DFT results

Task: estimate the revTPSS result for CaSb (P63/mmc, hexagonal) (remark: doubtful: it includes the strain energy of another functional's geometry).
Answer: energy of formation -0.9 eV/atom

Task: estimate the SevenNet-0 (machine-learned potential) result for Bi3ScO6 (R-3, rhombohedral).
Answer: energy of formation -1.8 eV/atom

Q: What does r2SCAN give for MnNi2Cu (I4/mmm)?
A: The energy of formation is -0.1 eV/atom.

Q: What does rev-vdW-DF2 give for Ag3In2Sn2 (C2/m, monoclinic) (remark: doubtful: it includes the strain energy of another functional's geometry)?
A: The energy of formation is 0.1 eV/atom.

Task: estimate the r2SCAN+rVV10 result for MoCu2Ru2Ni3 (Pmm2, orthorhombic).
Answer: energy of formation 0.2 eV/atom

Q: What does r2SCAN give for Ga2SSeTe (Cm, monoclinic)?
A: The energy of formation is -0.6 eV/atom.

Task: estimate the r2SCAN result for ZrIr2Ni (P4/mmm).
Answer: energy of formation -0.7 eV/atom

Task: estimate the MACE-MPA-0+D3(BJ) (machine-learned potential) result for Mo2S2SeTe (Pm).
Answer: energy of formation -0.7 eV/atom

Q: What does r2SCAN give for La3PtCu (C2/m)?
A: The energy of formation is -0.6 eV/atom.

Task: estimate the SevenNet-0 (machine-learned potential) result for KTlLiRhF6 (F-43m, cubic).
Answer: energy of formation -2.2 eV/atom

Task: estimate the MS0 result for Sr2AgZn (Amm2, orthorhombic) (remark: doubtful: it includes the strain energy of another functional's geometry).
Answer: energy of formation -0.3 eV/atom

Task: estimate the LDA result for Mg2CdS2Se (Cmc21, orthorhombic) (remark: doubtful: it includes the strain energy of another functional's geometry).
Answer: energy of formation -1.2 eV/atom

Q: What does optPBE-vdW give for CsPbBiCl6 (P312, trigonal) (remark: doubtful: it includes the strain energy of another functional's geometry)?
A: The energy of formation is -1.5 eV/atom.

Q: What does r2SCAN give for Rb2NaAs (P63/mmc, hexagonal)?
A: The energy of formation is -0.5 eV/atom.

Task: estimate the r2SCAN result for ordered NiZr0.625Ti0.375 (I4/mmm, tetragonal) (remark: doubtful: the cells may be in different spin or electronic states, so their differences needn't come from the stated change).
Answer: energy of formation -0.3 eV/atom

Q: What does GAM give for ScGeTaO6 (P42nm, tetragonal) (remark: doubtful: it includes the strain energy of another functional's geometry)?
A: The energy of formation is -2.3 eV/atom.

Task: estimate the PET-OMat-S (machine-learned potential) result for Cu2NiAu3Ag3In6 (R3).
Answer: energy of formation -0.1 eV/atom

Q: What does rSCAN give for ZnWN2 (P63mc, hexagonal) (remark: doubtful: it includes the strain energy of another functional's geometry)?
A: The energy of formation is -0.5 eV/atom.

Q: What does HSE06 give for Ca3PbAg4Bi4 (Cm, monoclinic) (remark: doubtful: it includes the strain energy of another functional's geometry)?
A: The energy of formation is -0.5 eV/atom.

Q: What does PBEsol give for CdHgZn3Se5 (Imm2)?
A: The energy of formation is -0.5 eV/atom.

Q: What does r2SCAN give for Co8Al (I4/mmm, tetragonal)?
A: The energy of formation is -0.1 eV/atom.

Task: estimate the HSE06 result for AgSn4Sb5 (I4/mmm, tetragonal) (remark: doubtful: it includes the strain energy of another functional's geometry).
Answer: energy of formation 0.1 eV/atom

Q: What does r2SCAN give for Ag5Cu2 (I4/mmm)?
A: The energy of formation is 0.0 eV/atom.

In the lab, TiB (Pnma) shows a formation enthalpy of -160.25 kJ/mol (298 K).
Q: What does rMS-RPBEl give for CrB-type titanium monoboride (remark: doubtful: it includes the strain energy of another functional's geometry)?
A: The energy of formation is -0.8 eV/atom.